First-principles data

## gaseous MoS3, name: molybdenum trisulfide
binary-encounter-Bethe (BEB) theory on G0W0 levels//ωB97X-D3(BJ) results
remark: not checked against measurements
electron-impact ionisation rate coefficient for Maxwellian electrons at kT = 2 eV: 9.1e-16 m³/s
electron-impact ionisation rate coefficient for Maxwellian electrons at kT = 3 eV: 6.4e-15 m³/s
electron-impact ionisation rate coefficient for Maxwellian electrons at kT = 5 eV: 3.5e-14 m³/s
electron-impact ionisation rate coefficient for Maxwellian electrons at kT = 10 eV: 1.5e-13 m³/s

## gaseous AlMe(OH), name: hydroxo(methyl)aluminium
binary-encounter-Bethe (BEB) theory on G0W0 levels//ωB97X-D3(BJ) results
remark: not checked against measurements
electron-impact ionisation rate coefficient for Maxwellian electrons at kT = 2 eV: 4.7e-16 m³/s
electron-impact ionisation rate coefficient for Maxwellian electrons at kT = 3 eV: 2.8e-15 m³/s
electron-impact ionisation rate coefficient for Maxwellian electrons at kT = 5 eV: 1.5e-14 m³/s
electron-impact ionisation rate coefficient for Maxwellian electrons at kT = 10 eV: 6.7e-14 m³/s

## gaseous HfCl3(O2CH), name: trichloro(formato)hafnium
binary-encounter-Bethe (BEB) theory on G0W0 levels//ωB97X-D3(BJ) results
remark: not checked against measurements
electron-impact ionisation rate coefficient for Maxwellian electrons at kT = 2 eV: 2.5e-16 m³/s
electron-impact ionisation rate coefficient for Maxwellian electrons at kT = 3 eV: 2.7e-15 m³/s
electron-impact ionisation rate coefficient for Maxwellian electrons at kT = 5 eV: 2.1e-14 m³/s
electron-impact ionisation rate coefficient for Maxwellian electrons at kT = 10 eV: 1.2e-13 m³/s

## gaseous NbCl5(SMe2), name: pentachloro(dimethyl sulfide)niobium
binary-encounter-Bethe (BEB) theory on G0W0 levels//ωB97X-D3(BJ) results
remark: not checked against measurements
electron-impact ionisation rate coefficient for Maxwellian electrons at kT = 2 eV: 7.2e-16 m³/s
electron-impact ionisation rate coefficient for Maxwellian electrons at kT = 3 eV: 6.5e-15 m³/s
electron-impact ionisation rate coefficient for Maxwellian electrons at kT = 5 eV: 4.5e-14 m³/s
electron-impact ionisation rate coefficient for Maxwellian electrons at kT = 10 eV: 2.3e-13 m³/s

## gaseous Ru(O)H2, name: dihydridooxoruthenium
binary-encounter-Bethe (BEB) theory on G0W0 levels//ωB97X-D3(BJ) results
remark: not checked against measurements
electron-impact ionisation rate coefficient for Maxwellian electrons at kT = 2 eV: 2.6e-16 m³/s
electron-impact ionisation rate coefficient for Maxwellian electrons at kT = 3 eV: 2e-15 m³/s
electron-impact ionisation rate coefficient for Maxwellian electrons at kT = 5 eV: 1.3e-14 m³/s
electron-impact ionisation rate coefficient for Maxwellian electrons at kT = 10 eV: 6.1e-14 m³/s

## gaseous SiCl3(NHtBu), name: (tert-butylamino)trichlorosilane
binary-encounter-Bethe (BEB) theory on G0W0 levels//ωB97X-D3(BJ) results
remark: not checked against measurements
electron-impact ionisation rate coefficient for Maxwellian electrons at kT = 2 eV: 4.2e-16 m³/s
electron-impact ionisation rate coefficient for Maxwellian electrons at kT = 3 eV: 4.2e-15 m³/s
electron-impact ionisation rate coefficient for Maxwellian electrons at kT = 5 eV: 3.1e-14 m³/s
electron-impact ionisation rate coefficient for Maxwellian electrons at kT = 10 eV: 1.8e-13 m³/s

## gaseous HNSi, name: iminosilylene
binary-encounter-Bethe (BEB) theory on G0W0 levels//ωB97X-D3(BJ) results
remark: not checked against measurements
electron-impact ionisation rate coefficient for Maxwellian electrons at kT = 2 eV: 2.1e-16 m³/s
electron-impact ionisation rate coefficient for Maxwellian electrons at kT = 3 eV: 1.7e-15 m³/s
electron-impact ionisation rate coefficient for Maxwellian electrons at kT = 5 eV: 1e-14 m³/s
electron-impact ionisation rate coefficient for Maxwellian electrons at kT = 10 eV: 4.8e-14 m³/s

## gaseous AlCl2(dmp), name: dichloro(3-dimethylaminopropyl)aluminium
binary-encounter-Bethe (BEB) theory on G0W0 levels//ωB97X-D3(BJ) results
remark: not checked against measurements
electron-impact ionisation rate coefficient for Maxwellian electrons at kT = 2 eV: 5.5e-16 m³/s
electron-impact ionisation rate coefficient for Maxwellian electrons at kT = 3 eV: 4.9e-15 m³/s
electron-impact ionisation rate coefficient for Maxwellian electrons at kT = 5 eV: 3.4e-14 m³/s
electron-impact ionisation rate coefficient for Maxwellian electrons at kT = 10 eV: 1.8e-13 m³/s

## gaseous Sn(OEt)4, name: tetraethoxotin
binary-encounter-Bethe (BEB) theory on Hartree-Fock orbitals with an ωB97M-V threshold results
remark: not checked against measurements
electron-impact ionisation rate coefficient for Maxwellian electrons at kT = 2 eV: 3.9e-16 m³/s
electron-impact ionisation rate coefficient for Maxwellian electrons at kT = 3 eV: 3.8e-15 m³/s
electron-impact ionisation rate coefficient for Maxwellian electrons at kT = 5 eV: 2.9e-14 m³/s
electron-impact ionisation rate coefficient for Maxwellian electrons at kT = 10 eV: 1.8e-13 m³/s

## gaseous PO2(OH), name: hydroxodioxophosphorus
binary-encounter-Bethe (BEB) theory on Hartree-Fock orbitals with an ωB97M-V threshold results
remark: not checked against measurements
electron-impact ionisation rate coefficient for Maxwellian electrons at kT = 2 eV: 2.9e-17 m³/s
electron-impact ionisation rate coefficient for Maxwellian electrons at kT = 3 eV: 4.1e-16 m³/s
electron-impact ionisation rate coefficient for Maxwellian electrons at kT = 5 eV: 4.1e-15 m³/s

## gaseous Si(OMe)3(OtBu), name: (tert-butoxy)trimethoxysilane
binary-encounter-Bethe (BEB) theory on G0W0 levels//ωB97X-D3(BJ) results
remark: not checked against measurements
electron-impact ionisation rate coefficient for Maxwellian electrons at kT = 2 eV: 4.2e-16 m³/s
electron-impact ionisation rate coefficient for Maxwellian electrons at kT = 3 eV: 4.2e-15 m³/s
electron-impact ionisation rate coefficient for Maxwellian electrons at kT = 5 eV: 3.2e-14 m³/s
electron-impact ionisation rate coefficient for Maxwellian electrons at kT = 10 eV: 1.9e-13 m³/s

## gaseous PtCl2, name: platinum dichloride
binary-encounter-Bethe (BEB) theory on G0W0 levels//ωB97X-D3(BJ) results
remark: not checked against measurements
electron-impact ionisation rate coefficient for Maxwellian electrons at kT = 2 eV: 2.7e-16 m³/s
electron-impact ionisation rate coefficient for Maxwellian electrons at kT = 3 eV: 2.5e-15 m³/s
electron-impact ionisation rate coefficient for Maxwellian electrons at kT = 5 eV: 1.7e-14 m³/s
electron-impact ionisation rate coefficient for Maxwellian electrons at kT = 10 eV: 9.1e-14 m³/s

## gaseous CF2I2, name: difluorodiiodomethane
binary-encounter-Bethe (BEB) theory on G0W0 levels//ωB97X-D3(BJ) results
remark: not checked against measurements
electron-impact ionisation rate coefficient for Maxwellian electrons at kT = 2 eV: 5.2e-16 m³/s
electron-impact ionisation rate coefficient for Maxwellian electrons at kT = 3 eV: 4e-15 m³/s
electron-impact ionisation rate coefficient for Maxwellian electrons at kT = 5 eV: 2.3e-14 m³/s
electron-impact ionisation rate coefficient for Maxwellian electrons at kT = 10 eV: 1.1e-13 m³/s

## gaseous Se(OH)(OiPr), name: hydroxo(isopropoxo)selenium
binary-encounter-Bethe (BEB) theory on G0W0 levels//ωB97X-D3(BJ) results
remark: not checked against measurements
electron-impact ionisation rate coefficient for Maxwellian electrons at kT = 2 eV: 4.5e-16 m³/s
electron-impact ionisation rate coefficient for Maxwellian electrons at kT = 3 eV: 3.4e-15 m³/s
electron-impact ionisation rate coefficient for Maxwellian electrons at kT = 5 eV: 2.1e-14 m³/s
electron-impact ionisation rate coefficient for Maxwellian electrons at kT = 10 eV: 1.1e-13 m³/s

## gaseous BH2(OtBu), name: (tert-butoxy)borane
binary-encounter-Bethe (BEB) theory on G0W0 levels//ωB97X-D3(BJ) results
remark: not checked against measurements
electron-impact ionisation rate coefficient for Maxwellian electrons at kT = 2 eV: 1.8e-16 m³/s
electron-impact ionisation rate coefficient for Maxwellian electrons at kT = 3 eV: 2e-15 m³/s
electron-impact ionisation rate coefficient for Maxwellian electrons at kT = 5 eV: 1.6e-14 m³/s
electron-impact ionisation rate coefficient for Maxwellian electrons at kT = 10 eV: 9.6e-14 m³/s

## gaseous TeF, name: tellurium monofluoride
binary-encounter-Bethe (BEB) theory on G0W0 levels//ωB97X-D3(BJ) results
remark: not checked against measurements
electron-impact ionisation rate coefficient for Maxwellian electrons at kT = 2 eV: 3.8e-16 m³/s
electron-impact ionisation rate coefficient for Maxwellian electrons at kT = 3 eV: 2.4e-15 m³/s
electron-impact ionisation rate coefficient for Maxwellian electrons at kT = 5 eV: 1.2e-14 m³/s
electron-impact ionisation rate coefficient for Maxwellian electrons at kT = 10 eV: 5.1e-14 m³/s

## gaseous AlH2(SiH3), name: dihydrido(silyl)aluminium
binary-encounter-Bethe (BEB) theory on G0W0 levels//ωB97X-D3(BJ) results
remark: not checked against measurements
electron-impact ionisation rate coefficient for Maxwellian electrons at kT = 2 eV: 3.1e-16 m³/s
electron-impact ionisation rate coefficient for Maxwellian electrons at kT = 3 eV: 2.6e-15 m³/s
electron-impact ionisation rate coefficient for Maxwellian electrons at kT = 5 eV: 1.6e-14 m³/s
electron-impact ionisation rate coefficient for Maxwellian electrons at kT = 10 eV: 7.8e-14 m³/s

## gaseous Co(SiCl3)(CO)3, name: tricarbonyl(trichlorosilyl)cobalt
binary-encounter-Bethe (BEB) theory on G0W0 levels//ωB97X-D3(BJ) results
remark: not checked against measurements
electron-impact ionisation rate coefficient for Maxwellian electrons at kT = 2 eV: 5.3e-16 m³/s
electron-impact ionisation rate coefficient for Maxwellian electrons at kT = 3 eV: 4.2e-15 m³/s
electron-impact ionisation rate coefficient for Maxwellian electrons at kT = 5 eV: 2.8e-14 m³/s
electron-impact ionisation rate coefficient for Maxwellian electrons at kT = 10 eV: 1.6e-13 m³/s

## gaseous TiCl2(NH2), name: amidodichlorotitanium
binary-encounter-Bethe (BEB) theory on Hartree-Fock orbitals with an ωB97M-V threshold results
remark: not checked against measurements
electron-impact ionisation rate coefficient for Maxwellian electrons at kT = 2 eV: 2.4e-16 m³/s

## gaseous Rh(acac)2, name: bis(acetylacetonato)rhodium
binary-encounter-Bethe (BEB) theory on G0W0 levels//ωB97X-D3(BJ) results
remark: not checked against measurements
electron-impact ionisation rate coefficient for Maxwellian electrons at kT = 2 eV: 1.4e-15 m³/s
electron-impact ionisation rate coefficient for Maxwellian electrons at kT = 3 eV: 9.7e-15 m³/s
electron-impact ionisation rate coefficient for Maxwellian electrons at kT = 5 eV: 5.6e-14 m³/s
electron-impact ionisation rate coefficient for Maxwellian electrons at kT = 10 eV: 2.7e-13 m³/s

## gaseous NiF3, name: nickel trifluoride
binary-encounter-Bethe (BEB) theory on Hartree-Fock orbitals with an ωB97M-V threshold results
remark: not checked against measurements; its ionization threshold is unsure
electron-impact ionisation rate coefficient for Maxwellian electrons at kT = 2 eV: 9.5e-18 m³/s
electron-impact ionisation rate coefficient for Maxwellian electrons at kT = 3 eV: 1.7e-16 m³/s

## gaseous AlH2(AsH3), name: (arsine)dihydridoaluminium
binary-encounter-Bethe (BEB) theory on G0W0 levels//ωB97X-D3(BJ) results
remark: not checked against measurements
electron-impact ionisation rate coefficient for Maxwellian electrons at kT = 2 eV: 1.1e-15 m³/s
electron-impact ionisation rate coefficient for Maxwellian electrons at kT = 3 eV: 5.7e-15 m³/s
electron-impact ionisation rate coefficient for Maxwellian electrons at kT = 5 eV: 2.6e-14 m³/s
electron-impact ionisation rate coefficient for Maxwellian electrons at kT = 10 eV: 1e-13 m³/s

## gaseous HfOI, name: iodooxohafnium
binary-encounter-Bethe (BEB) theory on G0W0 levels//ωB97X-D3(BJ) results
remark: not checked against measurements
electron-impact ionisation rate coefficient for Maxwellian electrons at kT = 2 eV: 8.3e-16 m³/s
electron-impact ionisation rate coefficient for Maxwellian electrons at kT = 3 eV: 5.2e-15 m³/s
electron-impact ionisation rate coefficient for Maxwellian electrons at kT = 5 eV: 2.7e-14 m³/s
electron-impact ionisation rate coefficient for Maxwellian electrons at kT = 10 eV: 1.1e-13 m³/s

## gaseous AlH2(OH), name: dihydrido(hydroxo)aluminium
binary-encounter-Bethe (BEB) theory on G0W0 levels//ωB97X-D3(BJ) results
remark: not checked against measurements
electron-impact ionisation rate coefficient for Maxwellian electrons at kT = 2 eV: 1e-16 m³/s
electron-impact ionisation rate coefficient for Maxwellian electrons at kT = 3 eV: 1e-15 m³/s
electron-impact ionisation rate coefficient for Maxwellian electrons at kT = 5 eV: 7.4e-15 m³/s
electron-impact ionisation rate coefficient for Maxwellian electrons at kT = 10 eV: 4e-14 m³/s